First-principles data

Q: What does r2SCAN give for Cu4 Mo3 O14 W1 (P1, #1)?
A: The mean distance from W to its 4 nearest neighbours is 1.851 Å.